Simulation summary

1. Ti2GaB6 (titanium gallium boride) in #166: r2SCAN+rVV10 density of states within about 0.2 eV of the Fermi level 0.188 states/eV per atom